Simulation summary

Na2TeI6 [P-31m], on the lattice of Ag2TeI6 / DD-RSH-CAM / calculated band gap: 3.01 eV
NaHS [I4/m] / HSE06 / calculated band gap: 3.93 eV
ZrMoSe<sub>3</sub>Te [P3m1], under an applied pressure of 4 GPa / sX-LDA / calculated band gap: 0.00 eV
CsScCdCl<sub>6</sub> [P312] / r²SCAN / calculated band gap: 4.19 eV